First-principles data

Compound & Symmetry & System & Method & Remark & PAW-sphere p spin population of the atom [electrons] \\
\hline
alpha-quartz silicon dioxide & P3_221 & arsenic–germanium complex (As_Si–Ge_Si), charge 0, spin 1/2, about C1 symmetry, nucleus: O with 1 Ge at 1.75 Å and 1 As at 1.86 Å, 1.86 Å from the atom with the most spin & HSE & this charge is never the stable one & 0.250 \\
β-silicon nitride & - & germanium–oxygen complex (Ge_Si–O_N), charge 0, spin 1/2, on the N site with 3 Si at a mean 1.73 Å, about Cs symmetry, nucleus: N with 3 Si at 1.74 Å, 3.76 Å from the atom with the most spin & HSE & this charge is never the stable one & 0.007 \\